First-principles data

gaseous NbO2 (name: niobium dioxide) was studied in ωB97X-D3(BJ), where its Nb-O distance (center to ligand) equals 1.698 Å and its O-Nb-O angle equals 106 degrees.